Simulation summary

Crystal; Space group; Functional; Remark; Result
HfNiGe; Pnma; SCAN; -; density of states within about 0.4 eV of the Fermi level 0.361 states/eV per atom
Co4Ga3Hf; Im-3m; HSE; -; "density of states within about 0.4 eV of the Fermi level 0.370 states/eV per atom; spin polarisation near the Fermi level -26.04 %; largest spin moment on one atom 1.508 μB"
In3Se2; C2/m; r²SCAN; -; density of states within about 0.4 eV of the Fermi level 0.248 states/eV per atom
O2Ru; P42/mnm; r2SCAN+D3(BJ); -; density of states within about 0.4 eV of the Fermi level 0.595 states/eV per atom
AlB2; P6/mmm; r2SCAN-L; -; density of states within about 0.4 eV of the Fermi level 0.123 states/eV per atom
Ge5Si3Zr4; Cm; HISS+SOC; -; "density of states within about 0.4 eV of the Fermi level 0.241 states/eV per atom; energy of mixing from ZrSi2 and ZrGe2 in the Cmcm structure 13.99 meV/atom"
Au2InY; I4/mmm; GGA-PBEsol; -; "density of states within about 0.4 eV of the Fermi level 0.393 states/eV per atom; highest zone-centre vibration of the computed cell 168.1 cm⁻¹"
Cu2GeSeTe2; Cm; PBEsol+D3(BJ); -; density of states within about 0.4 eV of the Fermi level 0.290 states/eV per atom
BiIn2SbSn2; P-4m2; GGA-PBEsol; -; density of states within about 0.4 eV of the Fermi level 0.466 states/eV per atom
BC8 Ge; -; GFN1-xTB (tight binding); -; "density of states within about 0.4 eV of the Fermi level 0.256 states/eV per atom; highest zone-centre vibration of the computed cell 228.8 cm⁻¹"
CdFe3; Cmmm; rev-vdW-DF2; doubtful: the cells may differ in a second way, such as a distortion that only some of them made, so their differences needn't come from the stated change; "density of states within about 0.4 eV of the Fermi level 0.965 states/eV per atom; spin polarisation near the Fermi level -35.61 %"
Au3SbSe4; I-42m; vdW-DF2; -; density of states within about 0.4 eV of the Fermi level 0.647 states/eV per atom
Bi3Mn4Rh4Sb; P-43m; AM05; -; "density of states within about 0.4 eV of the Fermi level 0.720 states/eV per atom; spin polarisation near the Fermi level 4.01 %; largest spin moment on one atom 3.758 μB"
Ge2Nb3Sn; P3m1; r2SCAN+SOC; -; density of states within about 0.4 eV of the Fermi level 0.807 states/eV per atom
CrTa10V; C2/m; r²SCAN; -; density of states within about 0.4 eV of the Fermi level 1.228 states/eV per atom
Ni2O4Pb; Fd-3m; PBEsol+SOC; -; "density of states within about 0.4 eV of the Fermi level 0.537 states/eV per atom; largest spin moment on one atom 1.185 μB; largest orbital moment on one atom, in size 0.106 μB"
Ga3Ni2V; P4/mmm; GGA-PBEsol; -; "density of states within about 0.4 eV of the Fermi level 0.521 states/eV per atom; highest zone-centre vibration of the computed cell 313.5 cm⁻¹"
C2NbTa; P4mm; BEEF-vdW; -; density of states within about 0.4 eV of the Fermi level 0.328 states/eV per atom
TaNb3S8; R3m; r²SCAN; -; density of states within about 0.4 eV of the Fermi level 0.606 states/eV per atom
AgAuIr2Sn8; I4/mmm; r2SCAN-L; -; density of states within about 0.4 eV of the Fermi level 0.439 states/eV per atom
AlB2Cr2; Cmmm; HSE; -; density of states within about 0.4 eV of the Fermi level 0.406 states/eV per atom
AgCo2Ti3; P4/mmm; optPBE-vdW; -; "density of states within about 0.4 eV of the Fermi level 1.157 states/eV per atom; spin polarisation near the Fermi level 16.90 %; largest spin moment on one atom 0.734 μB"
Zr4PN3; Pm-3m; GGA-PBEsol; -; "density of states within about 0.4 eV of the Fermi level 0.370 states/eV per atom; shear modulus (Hill average) 131.0 GPa; Young's modulus (Hill average) 326.8 GPa; highest zone-centre vibration of the computed cell 537.7 cm⁻¹; energy of mixing from ZrP and ZrN in the Fm-3m structure 328.1 meV/atom; Poisson's ratio (Hill average) 0.248"
La2SnGe; Pm; rVV10; -; density of states within about 0.4 eV of the Fermi level 0.801 states/eV per atom